When intermetallic AgCuAu3Sn3 (P3m1, No. 156) is calculated with r²SCAN, the DOS near E_F (about ±0.2 eV) is 0.365 states/eV per atom.

When intermetallic HfNb2Cu (P4/mmm, No. 123) is calculated with HSE06, the DOS near E_F (about ±0.2 eV) is 0.550 states/eV per atom.

When L1₂-ordered Pt3Ag (+0.75% uniaxial strain along [111]) is calculated with SCAN (remark: doubtful), the DOS near E_F (about ±0.2 eV) is 0.863 states/eV per atom.

When intermetallic VNb9 (P4/mmm, No. 123) is calculated with WC, the DOS near E_F (about ±0.2 eV) is 1.607 states/eV per atom.

When Bi5As4Se (Immm, No. 71) is calculated with PBEsol, the DOS near E_F (about ±0.2 eV) is 0.379 states/eV per atom.

When MoSTe (P3m1, No. 156) is calculated with LDA, the DOS near E_F (about ±0.2 eV) is 0.398 states/eV per atom.

We ran PBEsol on Fr2NiF5 (P4/mmm) (on the lattice of Fr2PdF5) and found that its DOS near E_F (about ±0.2 eV) is 0.110 states/eV per atom, its spin polarization near E_F is 3.70 % and its largest single-site spin moment (m_max) is 0.092 μ_B.

We ran vdW-DF-cx on intermetallic SrAuSn2 (Cmcm, No. 63) (+1% uniaxial strain along [100]) and found that its DOS near E_F (about ±0.2 eV) is 0.350 states/eV per atom.

We ran HSE06 on LaErLi2Si2 (P-3m1) and found that its DOS near E_F (about ±0.2 eV) is 0.142 states/eV per atom, its spin polarization near E_F is 13.54 % and its largest single-site spin moment (m_max) is 3.037 μ_B.

When MnFe2Ni5 (Cmmm) is calculated with r2SCAN-L, the DOS near E_F (about ±0.2 eV) is 0.715 states/eV per atom, the spin polarization near E_F is -38.89 % and the largest single-site spin moment (m_max) is 3.094 μ_B.

We ran r²SCAN on intermetallic Nb4Al3 (I4/mmm, No. 139) and found that its DOS near E_F (about ±0.2 eV) is 0.844 states/eV per atom.

We ran HSE06 on CuGe2As3 (Imm2, No. 44) (remark: doubtful: the average over energy may be far from the value at the Fermi level itself, and can even change the other way) and found that its DOS near E_F (about ±0.2 eV) is 0.052 states/eV per atom.